| crystal | space group | case | functional | remark | result |
|---|---|---|---|---|---|
| GaAlSb2 | P-4m2 | Al-site Be, alloy with an ordered atomic arrangement | HSE06 + a hydrogenic model with r²SCAN's band mass | spin-orbit coupling matters here, and is left out; not checked against measurements | (0/−) charge transition level above the VBM 0.02 eV; (0/−) charge transition level below the CBM 1.07 eV |
| the aqueous cleavage of the Hf-O bond of Hf(OH)3-OSi(OH)3 (a cluster model of a silicate of Hf) by HF2⁻ | - | 3 further explicit waters, etchant at 1 mol/L, a path on which the metal first binds the new group | ωB97M-V/C-PCM//B3LYP-D4 | this method missed its lab check; includes the metal's uptake of water; the metal may hold too few waters; forms with a further bridge, which can be much lower, were left out | ΔG‡(TS2) with respect to the separated reactants for Hf–F bond formation at 25 °C -90.6 kJ mol⁻¹ |
| adsorbate-free Mo(110) | - | Ti atom (bonded to 4 F, and to Mo of the surface) of intact adsorbed TiF4, θ = 0.89 nm⁻² | r²SCAN ΔSCF on r²SCAN+rVV10 geometries | its lab check passed, but had no case like this; its calibration, in a metal, may not carry over; less sure for a transition metal in a compound | Ti 2p3/2 BE (vs. E_F, one-point calibration to experiment) 455.47 eV |
| (10-10)-oriented β-Si3N4 with surface concentrations of 4.5 × 10¹⁴ NH2/cm² and 4.5 × 10¹⁴ NH/cm² | - | surface N atom (bonded to 2 H and Si, and to Hf of the adsorbate; donating an H bond to N; level with the adsorbate-free surface's top heavy atom; one of 2 alike) beside intact adsorbed Hf(NMe2)4, θ = 0.76 nm⁻² | PBEsol ΔSCF on r²SCAN+rVV10 geometries | its lab check passed, but had no case like this | BE(N 1s) relative to E_vac of the surface prior to adsorption (single-line experimental calibration) 402.28 eV; binding energy offset of the nitrogen 1s photoemission peak from the substrate's own peak 0.81 eV |
| α-cristobalite SiO2(101) with 4.9 single silanols per nm² | - | C atom (in a molecule with no bond to the surface; bonded to 3 H and Si) of intact adsorbed SiMe(OMe)3, coverage 0.61 per nm² | r²SCAN+rVV10 | - | bond length d(C-H) 1.09 angstrom; bond length d(C-Si) 1.85 angstrom; height along the surface normal, measured from the adsorbate-free slab's topmost heavy atom 3.8 angstrom |
| bare (10-10)-oriented AlN surface | - | ordered monolayer of the thiol C11H22S (R-SH → RS* + H*, R = undec-10-enyl, H* on a surface anion), molecules packed at 3.24 per nm², 1 to a cell | rev-vdW-DF2 | - | number of tail bonds in the gauche conformation 0 per cell; average number of molecule–surface bonds 2 per molecule; mean molecule–substrate sulfur–aluminum bond distance 2.46 angstrom |
| single N atom on the Rh(111) surface bearing 2.5 MeC(NMe)2 per nm² | - | 1.57 nm² cell, Me-amd: N,N'-dimethylacetamidinate | rev-vdW-DF2 | - | Bader net charge Q_ads -0.72 e; work function change upon adsorption, ΔΦ 0.04 eV; largest harmonic frequency of the adsorbed species 520 cm⁻¹ |
| amorphous In-Ga oxide (In:Ga = 2:1) | - | O atom (bonded to 1 In and 2 Ga; to 2 In and 2 Ga without the defect; 2.63 Å from the defect) at interstitial H (charge -1; as a hydroxyl; nearest metals In at 2.6 Å, In at 2.8 Å, In at 2.8 Å, In at 2.8 Å and Ga at 2.8 Å) | r2SCAN | such values missed their lab check; a learned potential made the glass; metals trap two of the electrons, and in HSE06 such forms are almost never as stable as charge +1; includes a lasting rearrangement of the glass | ¹⁷O C_Q 5.14 MHz; EFG asymmetry parameter η 0.25 |
| diamond-cubic germanium | Fd-3m | S–vacancy pair, measured cell parameters, net charge +1, electron spin 1/2, defect symmetry close to Cs | r²SCAN on HSE06 geometries | probably depends on the cell's size; sensitive to the k-mesh | sum of Ge atomic spin populations 0.99 electrons; sum of S atomic spin populations 0.01 electrons |
| (2×1) Si(001) with H termination everywhere else | - | band of the umbrella of GeH3 bonded to Sn (one mode per cell) at the reacting site after the step Ge2H6(g) → GeH3* + GeH3* (at the two atoms of one dimer (bare Si and bare Sn)), 2.4 nm² supercell | PBEsol | not checked against measurements; the product may have lower forms | IR intensity per cell from the dynamic dipole normal to the surface 60 km/mol |
| HfZrO4 (hafnium zirconate) | Pc | complex formed by Hf-site Ga and O-site F, polar orthorhombic phase, Hf and Zr in alternate (001) planes, charge +1, spin 1/2, on the O site with 2 Hf and 1 Zr at a mean 2.11 Å, about C1 symmetry, nucleus: Ga with 5 O at 1.89 to 2.05 Å, part of the defect, 2.02 Å from the atom with the most spin | r²SCAN on HSE06 geometries | a lower, rearranged state exists | nuclear quadrupole coupling constant (NQCC) of gallium-69 -14.9 MHz; atomic spin population (Voronoi partitioning) -0.009 electrons |
| breakdown of Zn(C2H5)F already adsorbed on platinum (111) into ZnF* and C2H5* | - | - | harmonic transition-state theory on RPBE//rev-vdW-DF2 | the saddle is mainly another motion than the bond's breaking | 200 °C forward rate constant, log10(k/s⁻¹) 10.7; 300 °C forward rate constant, log10(k/s⁻¹) 11.1; 400 °C forward rate constant, log10(k/s⁻¹) 11.3; 300 °C reverse rate constant per site at unit coverages, log10(k/s⁻¹) 1.1; log10 of the reactive sticking coefficient at 300 °C -3.7 |
| bare GaN(10-10) | - | surface Ga atom (bonded to 3 N, and to N of the adsorbate; level with the adsorbate-free surface's top heavy atom) beside intact adsorbed SiH3(NiPr2), coverage 1.01 per nm² | HSE06 ΔSCF on r²SCAN+rVV10 geometries | its lab check passed, but had no case like this; at best metastable, as a reacted form is lower | binding energy offset of the gallium 2p3/2 photoemission peak from the substrate's own peak 0.48 eV |
| a free-standing (100) film of 6 cation layers cut from polar orthorhombic (Pca21) HfO2 | - | polar axis c, 1×2 cell, bare, doped with 1 N for O and 1 F for O per 51 Å² cell, dopants in the outermost cation layer | one-shot HSE06 on r²SCAN+rVV10 orbitals and geometries | not checked against measurements; the k-mesh can miss a band edge | ionisation potential of the dopant-side surface 7.77 eV; ionization energy at the surface far from the dopants 8.25 eV; depth of the conduction band minimum below the vacuum level of the face near the dopants 2.67 eV; EA (far face) 3.15 eV; theoretical energy gap (counting any surface states) 5.10 eV |
| a single Rh adatom at a B step (with a triangular microfacet) of Al(111) | - | - | transition-state theory on r²SCAN+rVV10 | this method missed its lab check on barriers; the adatom is metastable, as it's lower once it enters or rearranges the surface; the prefactor is assumed, and may be tenfold off | single-path rate of terrace migration by hopping at 25 °C 5.2e+09 s⁻¹; single-path rate of terrace migration by hopping at 100 °C 1.8e+10 s⁻¹; single-path rate of terrace migration by hopping at 250 °C 7.9e+10 s⁻¹ |
| amorphous InZnO_x (In/Zn = 1/1) | - | O atom (bonded to 1 In and 2 Zn; 3.64 Å from the defect) at an O vacancy holding one H (charge +1; as H on metal; the missing O was bonded to 1 In and 2 Zn; nearest metals Zn at 1.7 Å, Zn at 1.9 Å, In at 2.2 Å, Zn at 3.3 Å and Zn at 3.5 Å) | LAK on r²SCAN geometries | such values missed their lab check; a learned potential made the glass | ¹⁷O C_Q 4.31 MHz |
| monoclinic ZrO2 | P21/c | Ge on Zr's site next to Ge on Zr's site, charge +1, spin 1/2, about Ci symmetry | PBEsol on HSE06 geometries | - | sum of Ge atomic spin populations -0.01 electrons; sum of O atomic spin populations 1.01 electrons; sum of Zr atomic spin populations 0.00 electrons |
| amorphous form of InGaZnO4 | - | H atom (neighbours In at 1.71 Å (which has 5 O); nearest O at 2.49 and 2.53 Å) at an O vacancy holding one H (charge -1; as H on metal; the missing O was bonded to 1 In and 2 Ga; nearest metals Ga at 1.7 Å, Ga at 1.8 Å, In at 2.4 Å, Zn at 2.8 Å and Zn at 3.2 Å) | LAK on r²SCAN geometries | such values missed their lab check, which had only other elements; a learned potential made the glass; metals trap two of the electrons, and in HSE06 such forms are almost never as stable as charge +1 | quadrupolar coupling C_Q(²H) 0.065 MHz; EFG asymmetry parameter η 0.14 |
| rutile GeO2 | P42/mnm | W on Ge's site, net spin 0 μB at charge +2 and 1 μB at charge +1 | DD-r²SCAN | such values missed their lab check | relaxation energy in charge state +2, from the equilibrium geometry of charge state +1 0.92 eV; HR factor, q = +2, starting at the q = +1 geometry 14; effective phonon energy ħΩ in charge state +2, along the +2/+1 configuration coordinate 58 meV; relaxation energy in charge state +1, from the equilibrium geometry of charge state +2 0.94 eV; HR factor, q = +1, starting at the q = +2 geometry 14; effective phonon energy ħΩ in charge state +1, along the +2/+1 configuration coordinate 58 meV |
| O interstitial near the SiO2/4H-SiC(11-20) interface | - | 1.4 Å into the 4H-SiC from interface 1, bonded to 2 Si at charge +2, bonded to 3 Si at charge -2, Fermi level at the VBM of 4H-SiC, against O2 molecules | r2SCAN | one site in one model; includes a wider rearrangement of the stack; its rebonding leaves an atom further out short of a bond; the defect moves or rebonds away from this site; not checked against measurements | ΔH_f (q = +2) -1.47 eV; ΔH_f (q = +1) -1.80 eV |
| near-interface interstitial H atom in the pseudomorphic In0.5Ga0.5As-on-InP(001) stack | - | 1.1 Å into InP from interface 1, bonded to 1 P in charge state +1 and to 2 In in charge state -1 | HSE06 | one site in one model; shallow levels aren't counted; its depth differs with its charge | q (E_VBM ≤ E_F ≤ E_CBM, In0.5Ga0.5As) 1 e |
| amorphous In-Ga-Zn oxide (In:Ga:Zn = 1:4:1) | - | Ga atom (bonded to 4 O and 1 H; to 4 O without the defect; 1.84 Å from the defect) at an O vacancy holding two H (charge 0; as two H on metals; the missing O was bonded to 1 In, 1 Ga and 2 Zn; nearest metals Zn at 1.9 Å, Zn at 2.0 Å, In at 2.2 Å, Ga at 2.3 Å and Ga at 3.6 Å) | HSE06 on r²SCAN geometries | such values missed their lab check; a learned potential made the glass; includes a lasting rearrangement of the glass | ⁷¹Ga quadrupolar coupling constant C_Q -14.2 MHz |
| cubic diamond (carbon) | - | divacancy, spin magnetic moments of 2 and 1 μB in charge states 0 and -1, respectively | DD-r²SCAN | the spin is unsure; may be a broken-symmetry spin state | generalized coordinate change ΔQ, charge states 0/-1 0.37 amu^½ Å; largest atomic displacement between the 0 and -1 charge states 0.06 angstrom |
| amorphous In-Ga-Zn oxide (In:Ga:Zn = 10:1:1) | - | In atom (bonded to 6 O at 2.07 to 2.39 Å), defect-free, quenched sample 5 | HSE06 on r²SCAN geometries | such values missed their lab check, which had only other elements; a learned potential made the glass | C_Q(¹¹⁵In) -139 MHz |